Calculated properties

* CsCl-type IrAl(110) / about 10 Å of melt-quenched TiN / CsCl-type IrAl(110) junction, average of 3 small cells, bottom to top, close-packed directions parallel: DFT (r2SCAN) (remark: this method missed its lab check; a learned potential made the glass) rigid-separation work at the weakest cleavage plane 3.32 J/m^2, relaxed work of separation at the weakest unrelaxed cut 2.19 J/m^2
* fcc copper(111) electrodes sandwiching roughly 10 Å of melt-quenched Ta2N, mean of 3 small samples, listed from the bottom up, close-packed rows parallel, the two leads twinned: DFT (r2SCAN) (remark: this method missed its lab check; a learned potential made the glass) rigid-separation work at the weakest cleavage plane 2.97 J/m^2, relaxed work of separation at the weakest unrelaxed cut 2.73 J/m^2
* CsCl-type RuAl(110) / about 5 Å of melt-quenched TiN / CsCl-type RuAl(110) junction, best of 3 small samples by total energy, bottom/middle/top order, close-packed rows ∥ close-packed rows: DFT (r2SCAN) (remark: this method missed its lab check; a learned potential made the glass; the film has reacted with the leads) rigid-separation work at the weakest cleavage plane 3.66 J/m^2, relaxed work of separation at the weakest unrelaxed cut 2.40 J/m^2, rigid work of separation (between the lower RuAl and the TiN) 3.66 J/m², rigid work of separation (between the TiN and the upper RuAl) 4.01 J/m²
* the hcp Ru(0001) / about 10 Å of melt-quenched W2N / hcp Ru(0001) junction, the lowest in energy of 3 small samples, listed from the bottom up, close-packed rows parallel: DFT (r2SCAN) (remark: this method missed its lab check; a learned potential made the glass; it has moments that may be an artifact) rigid-separation work at the weakest cleavage plane 5.01 J/m^2, relaxed work of separation at the weakest unrelaxed cut 4.44 J/m^2, rigid work of adhesion of the bottom Ru/W2N interface 5.01 J/m^2, rigid work of adhesion of the W2N/top Ru interface 5.55 J/m^2
* fcc rhodium(111) electrodes sandwiching roughly 15 Å of melt-quenched TiN, lowest-energy of 3 small samples, listed bottom to top, close-packed rows parallel, both leads aligned: DFT-PBEsol (remark: the same calculation in r2SCAN missed its lab check; a learned potential made the glass; the film is partly ordered) rigid-separation work at the weakest cleavage plane 3.98 J/m^2, relaxed work of separation at the weakest unrelaxed cut 3.84 J/m^2, rigid work of adhesion of the bottom Rh/TiN interface 5.63 J/m^2, rigid work of adhesion of the TiN/top Rh interface 5.08 J/m^2
* CsCl-type NiAl(110) / about 10 Å of melt-quenched W2C / CsCl-type NiAl(110) junction, average of 3 small cells, bottom to top, close-packed directions parallel: DFT (r2SCAN) (remark: this method missed its lab check; a learned potential made the glass; the film is partly ordered) rigid-separation work at the weakest cleavage plane 3.50 J/m^2, relaxed work of separation at the weakest unrelaxed cut 3.24 J/m^2
* the bcc Mo(110) / about 10 Å of melt-quenched TiN / bcc Mo(110) junction, the lowest in energy of 3 small samples, listed from the bottom up, close-packed rows parallel: DFT (r2SCAN) (remark: this method missed its lab check; a learned potential made the glass; the film has reacted with the leads) rigid-separation work at the weakest cleavage plane 4.89 J/m^2, relaxed work of separation at the weakest unrelaxed cut 3.26 J/m^2, rigid work of adhesion of the bottom Mo/TiN interface 6.79 J/m^2, rigid work of adhesion of the TiN/top Mo interface 4.99 J/m^2
* Ru(0001)/a-Ti2ON/Ru(0001) sandwich with a roughly 10 Å melt-quenched Ti2ON layer between hcp Ru electrodes, best of 3 small samples by total energy, bottom/middle/top order, close-packed rows ∥ close-packed rows: RPBE (remark: the same calculation in r2SCAN missed its lab check; a learned potential made the glass; the film is partly ordered) rigid-separation work at the weakest cleavage plane 2.87 J/m^2, relaxed work of separation at the weakest unrelaxed cut 0.97 J/m^2, rigid work of adhesion of the bottom Ru/Ti2ON interface 4.10 J/m^2, rigid work of adhesion of the Ti2ON/top Ru interface 3.95 J/m^2
* C11b MoSi2(110) / about 10 Å of melt-quenched TiN / C11b MoSi2(110) junction, average of 3 small cells, bottom to top, close-packed directions parallel: DFT (r2SCAN) (remark: this method missed its lab check; a learned potential made the glass) rigid-separation work at the weakest cleavage plane 3.01 J/m^2, relaxed work of separation at the weakest unrelaxed cut 1.85 J/m^2
* AlN (P63mc), cleavage on the (01-12) plane, wurtzite structure, a corrugated cut whose sides interlock by 0.61 Å, with N outermost on both sides: PBEsol on rescaled r2SCAN geometries (remark: not checked against measurements; may depend on the slab's thickness; this cut was chosen for its relaxed work, and a flat one may break fewer bonds) unrelaxed cleavage energy (total for both faces) 8.76 J/m^2
* PbS (lead sulphide) (Fm-3m), mode I cleavage on (110), cleavage across an interplanar gap of 2.11 Å, exposing Pb and S atoms on each side: PBEsol on rescaled r2SCAN geometries (remark: not checked against measurements) unrelaxed cleavage energy (total for both faces) 1.264 J/m^2, σ_max of the rigid traction–separation curve (estimated at the r²SCAN peak position) 7.99 GPa
* Mo/TaN/Mo via interface, bcc (110) on both sides, with ≈5 Å of melt-quenched TaN, best of 3 small samples by total energy, bottom/middle/top order, close-packed rows ∥ close-packed rows: DFT-PBEsol (remark: the same calculation in r2SCAN missed its lab check; a learned potential made the glass; the film has reacted with the leads) rigid-separation work at the weakest cleavage plane 6.05 J/m^2, relaxed work of separation at the weakest unrelaxed cut 4.91 J/m^2, rigid work of adhesion of the bottom Mo/TaN interface 6.58 J/m^2, rigid work of adhesion of the TaN/top Mo interface 6.05 J/m^2
* Al-terminated θ-CuAl2(110) / about 5 Å of melt-quenched TaN / Al-terminated θ-CuAl2(110) junction, average of 3 small cells, bottom to top, close-packed directions parallel: DFT (r2SCAN) (remark: this method missed its lab check; a learned potential made the glass; the film has reacted with the leads) rigid-separation work at the weakest cleavage plane 2.45 J/m^2, relaxed work of separation at the weakest unrelaxed cut 2.30 J/m^2
* W/Ta2N/W via interface, bcc (110) on both sides, with ≈10 Å of melt-quenched Ta2N, best of 3 small samples by total energy, bottom/middle/top order, close-packed rows ∥ close-packed rows: DFT-PBEsol (remark: the same calculation in r2SCAN missed its lab check; a learned potential made the glass; the film is partly ordered) rigid-separation work at the weakest cleavage plane 5.49 J/m^2, relaxed work of separation at the weakest unrelaxed cut 4.22 J/m^2, rigid work of adhesion of the bottom W/Ta2N interface 6.37 J/m^2, rigid work of adhesion of the Ta2N/top W interface 6.03 J/m^2
* W/Ti2ON/W via interface, bcc (110) on both sides, with ≈10 Å of melt-quenched Ti2ON, best of 3 small samples by total energy, bottom/middle/top order, close-packed rows ∥ close-packed rows: DFT (r2SCAN) (remark: this method missed its lab check; a learned potential made the glass; the film has reacted with the leads) rigid-separation work at the weakest cleavage plane 4.02 J/m^2, relaxed work of separation at the weakest unrelaxed cut 1.80 J/m^2, rigid work of adhesion of the bottom W/Ti2ON interface 5.84 J/m^2, rigid work of adhesion of the Ti2ON/top W interface 5.38 J/m^2
* hcp Ru(0001) / about 10 Å of melt-quenched Ta / hcp Ru(0001) junction, best of 3 small samples by total energy, bottom/middle/top order, close-packed rows ∥ close-packed rows: RPBE (remark: the same calculation in r2SCAN missed its lab check; a learned potential made the glass) rigid-separation work at the weakest cleavage plane 4.35 J/m^2, rigid work of separation (between the lower Ru and the Ta) 4.93 J/m², rigid work of separation (between the Ta and the upper Ru) 4.89 J/m²